DFT results

r2SCAN with HSE06's shift predicts that amorphous Zr66La28Al6 oxynitride with 41% N (remark: a learned potential made the glass) has a calculated optical band gap (Tauc) of 3.17 eV and a refractive index at 633 nm of 2.420.
r2SCAN with HSE06's shift predicts that amorphous Zr77Al23 oxynitride with 23% N (remark: a learned potential made the glass) has a calculated optical band gap (Tauc) of 3.66 eV and a refractive index at 633 nm of 2.268.
r2SCAN+rVV10 gives glassy Ge40As29Te31 (at.%) (remark: a learned potential made the glass) a mass density ρ_m of 5.328 g/cm³, an E of 34.9 GPa, a mean number of nearest neighbours of 3.10, a mean nearest-neighbour bond distance of 2.572 Å and a formation energy of 0.0863 eV atom⁻¹.
r2SCAN predicts that glassy (ZnO)0.45(In2O3)0.183(WO3)0.237(SnO2)0.13 (remark: a learned potential made the glass) has a static dielectric constant ε_0 of 16.2.
r2SCAN predicts that glassy Ge13Sb22Se65 (at.%) (remark: a learned potential made the glass) has a static dielectric constant ε_0 of 16.0.
r2SCAN predicts that a-Co67B28C5 (at.%) (remark: a learned potential made the glass) has a mass density ρ_m of 7.943 g/cm³, a mean number of nearest neighbours of 11.6, a mean nearest-neighbour bond distance of 2.329 Å and a formation energy of 0.0397 eV atom⁻¹.
r2SCAN+rVV10 predicts that glassy (Al2O3)0.37(MgO)0.63 (remark: a learned potential made the glass) has a mass density ρ_m of 2.999 g/cm³, an E of 136 GPa, an avg. CN of cations of 4.56, a mean nearest-neighbour bond distance of 1.907 Å and a formation energy of -3.10 eV atom⁻¹.
r2SCAN with HSE06's shift predicts that glassy Ge47Sb9Te29Se15 (at.%) (remark: a learned potential made the glass) has a refractive index at 1550 nm of 4.730.
r2SCAN with HSE06's shift gives amorphous Sn47Zn33W20 oxide (remark: a learned potential made the glass) a calculated optical band gap (Tauc) of 3.28 eV and a refractive index at 633 nm of 2.028.
r2SCAN gives glassy (Al2O3)0.37(HfO2)0.438(ZrO2)0.192 (remark: a learned potential made the glass) a static dielectric constant ε_0 of 14.4.
r2SCAN predicts that amorphous Al₀.₃₈La₀.₃₈Si₀.₂₄O₁.₆₂ (remark: a learned potential made the glass) has a formation energy of -3.321 eV atom⁻¹.
r2SCAN gives glassy (GeO2)0.571(ZrO2)0.33(Ta2O5)0.099 (remark: a learned potential made the glass) a static dielectric constant ε_0 of 11.9.
r2SCAN with HSE06's shift gives glassy (TiO2)0.614(ZnO)0.328(Nb2O5)0.058 (remark: a learned potential made the glass) a calculated optical band gap (Tauc) of 3.99 eV and a refractive index at 633 nm of 2.315.
r2SCAN with HSE06's shift gives amorphous Al51B28Si21 oxide (remark: a learned potential made the glass) a calculated optical band gap (Tauc) of 6.36 eV and a refractive index at 633 nm of 1.559.
r2SCAN+rVV10 gives glassy (Al2O3)0.429(ZrO2)0.371(MgO)0.2 (remark: a learned potential made the glass) a mass density ρ_m of 3.868 g/cm³, an E of 144 GPa, an avg. CN of cations of 5.12, a mean nearest-neighbour bond distance of 1.943 Å and a formation energy of -3.31 eV atom⁻¹.
r2SCAN+rVV10 gives glassy Ta2O5–Lu2O3 (93 mol% Ta2O5, 7 mol% Lu2O3) (remark: a learned potential made the glass) a mass density ρ_m of 7.652 g/cm³, an E of 93.3 GPa, an avg. CN of cations of 5.73, a mean nearest-neighbour bond distance of 1.984 Å and a formation energy of -3.07 eV atom⁻¹.
HSE06 predicts that glassy (Al2O3)0.351(SiO2)0.541(SrO)0.108 (remark: a learned potential made the glass) has a calculated energy gap including band tails of 5.55 eV.
r2SCAN with HSE06's shift gives glassy (Al2O3)0.449(MgO)0.29(TiO2)0.261 (remark: a learned potential made the glass) a calculated optical band gap (Tauc) of 4.58 eV and a refractive index at 633 nm of 1.807.
r2SCAN+rVV10 predicts that glassy Si0.56Zr0.24Al0.2O0.76N0.76 (remark: a learned potential made the glass) has a mass density ρ_m of 3.663 g/cm³, an E of 164 GPa, an avg. CN of cations of 4.52, a mean nearest-neighbour bond distance of 1.878 Å and a formation energy of -2.17 eV atom⁻¹.
a learned potential predicts that glassy As18Se82 (at.%) has a ρ_mass of 4.147 g/cm³, an atomic density (N) of 31.92 atoms/nm³ and a mean number of nearest neighbours per atom of 2.184.
r2SCAN with HSE06's shift gives glassy Si19As15Sb12S54 (at.%) (remark: a learned potential made the glass) a refractive index at 1550 nm of 2.346.
r2SCAN predicts that glassy (In2O3)0.408(SnO2)0.366(WO3)0.225 (remark: a learned potential made the glass) has a static dielectric constant ε_0 of 16.5.
r2SCAN gives glassy As17Te19Se59S5 (at.%) (remark: a learned potential made the glass) a static dielectric constant ε_0 of 15.5.
r2SCAN with HSE06's shift gives amorphous Al45Si28La27 oxide (remark: a learned potential made the glass) a refractive index at 633 nm of 1.732.